Calculated properties

Formula & Space group & Method & Volume [Å³/atom] \\
\hline
TlBiTe$_{2}$ (thallium bismuth telluride) & R$\bar{3}$m & r²SCAN+rVV10 & 34.8 \\
RbV4O10 & C2/m & r2SCAN & 13.7 \\